| Crystal | Space group | Case | Theory | Remark | Result |
|---|---|---|---|---|---|
| NH2/NH-terminated β-Si3N4(0001) (6.0 NH2 nm⁻², 6.0 NH nm⁻²) | - | reaction Co(CO)3(NO) → Co(CO)2(NO)* + CO (neutral ligand's displacement), 1.50 nm² surface cell | RPBE//r2SCAN+rVV10 | not checked against measurements; a higher saddle may lie on the way | activation barrier from the adsorbed state 1.31 eV; transition-state energy relative to the separated reactants 1.56 eV; reverse activation barrier measured from the adsorbed final state 0.53 eV; overall reaction barrier, maximum energy rise from any state to a subsequent state, including product desorption 1.56 eV |
| Ta diffusion along the Σ3(112)[1-10] symmetric tilt GB in bcc Mo | - | - | r²SCAN | this method missed its lab check | excess energy of Ta on a substitutional site over the most favorable Ta configuration there 0.00 eV; energy difference between the substitutional Ta–vacancy pair on Mo sites and the most stable state of Ta there 2.68 eV |
| thermal ALD of ZrSi2 on Si-terminated ZrSi2(021) (axes c < a < b) from Zr(N(CH3)2)3Cp, then SiH3CH3 | - | doses: 10 Pa for 2 s then 100 Pa for 10 s, with 5 s purges | a mean-field microkinetic model on r2SCAN+rVV10//rev-vdW-DF2 (worse than guessing on published processes) | this model missed its lab check; the model has no sink for the precursor's carbon, so any that stays limits growth; no growth of ZrSi2, with solid SiC favoured; that may be false, as this functional puts deposition too far uphill | net Si GPC at 200 °C 0.00 atoms/nm²; net Zr GPC at 200 °C 0.00 atoms/nm²; net Si GPC at 300 °C 0.00 atoms/nm²; net Zr GPC at 300 °C 0.00 atoms/nm² |
| water-phase oxidation of Ge-H in the SiGe model cluster GeH(SiH3)2-H by peroxyacetic acid with HF | - | 3 extra explicit H2O, preassociated etchant at 1 mol/L, concerted oxidation | ωB97M-V/SMD//B3LYP-D4 | this method missed its lab check | Gibbs free energy of the reactant complex relative to the separated reactants at 25 °C 26.5 kJ/mol; ΔG(separated reactants → product complex) at 25 °C -335.9 kJ/mol |
| silylation channel of the gas-phase BBr3 + SiH2Cl2 reaction leading to BBr2SiHCl2 + HBr | - | - | ωB97X-D3(BJ) | - | length of the new boron–silicon bond in the first reaction product 2.00 angstrom; first-product Mayer bond order for the newly created B–Si bond 0.89; q_Hirshfeld(B) in product 1 0.02 e; distance between the newly bonded H and Br atoms in the second product 1.42 angstrom; Mayer bond order of the new H-Br bond in the second product 0.99 |
| Ca-W co-doped Pbcn HfO2 (3.12 cat.% Ca, 3.12 cat.% W) | - | zero external stress, random alloy modelled by one Hf30CaWO64 SQS | r2SCAN+rVV10 | not checked against measurements | total energy relative to the ferroelectric orthorhombic phase (Pca21) 54.9 meV per formula unit |
| HfZrO4 | #7 | oxygen-site sulfur (S_{O}), on the O sublattice with 2 Hf and 2 Zr neighbours, average bond length 2.19 Å, total magnetization 0 μB for q = +6 and 1 μB for q = +5 | HISS | it has rearranged away from the named sites; one charge is never the lowest (negative U); an unsure charge correction; a lower structure may be missing | ΔQ in the one-dimensional configuration coordinate diagram (+6/+5) 4.06 amu^½ Å; largest atomic displacement between the +6 and +5 charge states 0.43 angstrom |
| AlN in the flat-layer P6_3/mmc-type hexagonal structure (planarity imposed), with In on 12.5% and La on 12.5% of cation sites | - | zero external stress, random alloy modelled by one Al36In6La6N48 SQS | r2SCAN+rVV10 | - | unit-cell volume per cation site 23.51 Å^3; ratio of the c to the a lattice parameter 1.334 |
| gaseous NiH(dmamp) | - | name: (1-dimethylamino-2-methyl-2-propoxo)hydridonickel | G0W0@ωB97X-D3(BJ)//ωB97X-D3(BJ) | not checked against measurements | negative of the energy of occupied level 7 relative to vacuum, counted from the highest, degenerate levels grouped 10.1 eV; negative of the energy of occupied level 8 relative to vacuum, counted from the highest, degenerate levels grouped 10.2 eV; negative of the energy of occupied level 9 relative to vacuum, counted from the highest, degenerate levels grouped 10.5 eV; negative of the energy of occupied level 10 relative to vacuum, counted from the highest, degenerate levels grouped 10.5 eV; negative of the energy of occupied level 11 relative to vacuum, counted from the highest, degenerate levels grouped 11.2 eV; negative of the energy of occupied level 12 relative to vacuum, counted from the highest, degenerate levels grouped 11.3 eV |
| 3/4-ML F-covered GaN(0001) (ML = one F per top Ga) | - | ligand transfer F* + Hacac → acac* + HF, which hands acac to a top Ga atom (originally bonded to 3 N and 3 F), 1.40 nm² surface cell | rev-vdW-DF2//r2SCAN+rVV10 | not checked against measurements; the polar slab has an unscreened field | most strongly bound state energy found, relative to the isolated reactants -2.66 eV |
| gaseous InMeF(dmp) | - | name: (3-dimethylaminopropyl)fluoro(methyl)indium | binary-encounter-Bethe (BEB) theory on G0W0 levels//ωB97X-D3(BJ) | this method missed its lab check | peak value of the total electron ionisation cross-section Q_ion 25.4 Å² |
| polar orthorhombic (Pca21) ZrO2 with Sn on 6.25% of the cation sites | - | (001) film at 0% biaxial strain, one quasi-random Zr30Sn2O64 cell | r2SCAN+rVV10 | - | effective coordination number of Sn 6.4; mean bond length around Sn 2.112 angstrom; effective coordination number of Zr 6.7; mean bond length around Zr 2.146 angstrom; effective coordination number of O 3.4; mean bond length around O 2.143 angstrom |